monoclinic InGaZnO₄ (IGZO) [P2/m, No. 10], interstitial Fe, cation-ordered structure, lowest-energy configuration along the migration path
functional: HSE06
remark: not checked against measurements
relaxation volume (charge +3, Fermi level at the valence band top): 25.3 Å³
relaxation volume (charge +3, Fermi level at the conduction band bottom): 36.4 Å³

SiMeCl3 adsorbed on α-quartz SiO2(0001) with 9.7 geminal silanols per nm², undissociated, 0.70 molecules/nm²
functional: r2SCAN+rVV10
deformation energy of the surface: 0.01 eV
deformation energy of the adsorbate: 0.00 eV
interaction energy of the deformed adsorbate and surface: -0.39 eV
nonlocal dispersion term of the adsorption energy: -0.25 eV

amorphous In-Ga-Zn oxide (In:Ga:Zn = 4:2:3), O atom (bonded to 2 In and 2 Ga at 1.84 to 2.41 Å), defect-free, quenched sample 6
functional: r2SCAN with semicore states
remark: such values missed their lab check; a learned potential made the glass
quadrupole coupling C_Q of ¹⁷O: 2.46 MHz

a parallel bilayer of WS2 on MoS2 in AbA CaC stacking, sites lettered from the bottom, anions in capitals, strained to a common lattice
functional: HSE06 on r2SCAN+rVV10 geometries
remark: not checked against measurements
valence band maximum relative to the vacuum above (at Γ): -5.801 eV
share of the valence band maximum on layer 1 from the bottom: 40 %
share of the valence band maximum on layer 2 from the bottom: 60 %
conduction band minimum relative to the vacuum above (at K): -4.153 eV
share of the conduction band minimum on layer 1 from the bottom: 100 %
share of the conduction band minimum on layer 2 from the bottom: 0.00 %

bond scission of adsorbed CoH(PF₃)₂ that gives Co(PF₃)₂* and H* on cobalt (0001)
functional: harmonic transition-state theory on rev-vdW-DF2
remark: this method missed its lab check on barriers; a bond is so stretched that an adsorbate may be little more than its pieces; a ligand is bound by another atom than usual
log10 of the backward rate constant in s⁻¹ (300 °C, per site at unit coverages): 7.2

gas-phase dissociative ionization e⁻ + Ru(OMe)2 → Ru(OMe) + OCH3⁺ (rearranged) + 2 e⁻
functional: CCSD(T)//ωB97X-D3(BJ)
remark: not checked against measurements
thermochemical threshold energy at 0 K: 10.77 eV

wurtzite ZnO [P63mc], Se on O's site, charge +1, spin 1/2, about C1 symmetry, nucleus: O with 4 Zn at 1.92 to 2.00 Å, 3.25 Å from the atom with the most spin
functional: PBEsol on HSE06 geometries
isotropic ¹⁷O hyperfine coupling a: -2.54 MHz
axial ¹⁷O hyperfine coupling b (A∥ = a + 2b): -4.82 MHz
quadrupole coupling eQVzz/h of ¹⁷O: -1.32 MHz
net spin on the atom (in its Voronoi cell): 0.030 electrons

C₂H₄* on Ru(101̄5)
functional: optB88-vdW//rev-vdW-DF2
remark: the same calculation in rev-vdW-DF2 missed its lab check
adsorption energy (negative if bound): -1.71 eV
formation energy (against CH4(g) and H2(g)): 0.61 eV

electron-induced heterolysis WF₅(NH₂) → WF₅⁺ + NH₂⁻ in the gas phase
functional: ωB97M-V//ωB97X-D3(BJ)
remark: not checked against measurements
thermochemical threshold energy at 0 K: 11.74 eV

diamond cubic silicon, substitutional Pd, charge -1, spin 1/2, about C1 symmetry, nucleus: Pd with 4 Si at 2.31 to 2.36 Å, part of the defect and with the most spin
functional: HSE06
remark: transition-metal guests' couplings missed their lab check; not the lowest state that a search found; the ground state is unsure; the orbital term is left out, and may be large
axial ¹⁰⁵Pd hyperfine coupling b (A∥ = a + 2b): -21.8 MHz

substitutional La on the Hf site in the W(110)/m-HfO₂(010)/W(110) metal–insulator–metal stack, 2.6 Å from the electrode's outermost atomic layer at interface 1, bonded to 5 O, 9.4×10¹³ cm⁻²
functional: HSE06
remark: one site in one model; a hybrid's energy for a metal is a doubtful reference; not checked against measurements
formation energy at the electrode's Fermi level (against double hcp La and hcp Hf): -0.04 eV

amorphous In-Ga oxide (In:Ga = 1:1), Ga atom (bonded to 4 O; 3.78 Å from the defect) at an O vacancy holding one H (charge -1; as H on metal; the missing O was bonded to 2 In and 1 Ga; nearest metals In at 1.8 Å, In at 2.1 Å, Ga at 2.1 Å, In at 3.7 Å and Ga at 3.7 Å)
functional: r2SCAN
remark: not checked against measurements; a learned potential made the glass; metals trap two of the electrons, and in HSE06 such forms are almost never as stable as charge +1; without the cell's charged background, about 0.2 eV higher per unit of positive charge; with the core hole its sign may differ
initial-state Ga 1s binding-energy shift (relative to its element's mean in the defect-free film): 0.36 eV
initial-state Ga 1s binding-energy shift (relative to the same atom without the defect): 0.06 eV

cyclopentadienyl adsorbates on molybdenum (110), 1.12 nm² surface supercell
functional: r2SCAN+rVV10//rev-vdW-DF2
remark: not checked against measurements; at best metastable in rev-vdW-DF2; a forced packing, past saturation
mean formation energy per adsorbate (4.5 per nm², against CH4(g) and H2(g)): 5.20 eV

O-doped monolayer MoS₂, O substituting for S at 2.9 nm⁻², removal of one surface atom as MoO3(g), surface unit cell of 1.40 nm²
functional: r2SCAN+rVV10
remark: not checked against measurements; an upper bound
removal energy (at the easiest site found, with any ligands taken from the surface): 12.63 eV

gaseous SrO, name: strontium monoxide
functional: ωB97X-D3(BJ)
Sr-O distance: 1.911 Å

amorphous phase of In-Ga-Zn-O with 1:1:2 cation stoichiometry, O atom (bonded to 1 Ga and 2 Zn; 3.05 Å from the defect) at an O vacancy (charge 0; the missing O was bonded to 1 In, 1 Ga and 1 Zn; nearest metals Ga at 1.4 Å, In at 1.8 Å, Zn at 2.4 Å, Zn at 3.2 Å and Zn at 3.3 Å)
functional: r2SCAN
remark: such values missed their lab check; a learned potential made the glass
quadrupole coupling C_Q of ¹⁷O: 4.66 MHz
field-gradient asymmetry η: 0.80